First-principles data

ScC (space group I-42d)
functional: r2SCAN meta-GGA
volume: 12.7 Å³/atom

GeSe2 (space group P42/nmc)
functional: HSEsol
net magnetic moment: 0.00 μB/atom

AlSi (space group P-1)
functional: r2SCAN meta-GGA
formation energy: 0.14 eV/atom

CaSn(CO3)2 (space group R-3)
functional: HSE06 hybrid DFT
volume: 13.3 Å³/atom

AlW2O6 (space group P42/mnm)
functional: r2SCAN meta-GGA
volume: 10.3 Å³/atom

Al17P6 (space group P-4m2)
functional: r2SCAN meta-GGA
bulk modulus: 86 GPa

Hf2TiNb3O9N3 (space group P21)
functional: HSEsol
volume: 10.6 Å³/atom

Sr8LaHf3V6O27 (space group P-31m)
functional: r2SCAN meta-GGA
bulk modulus: 188 GPa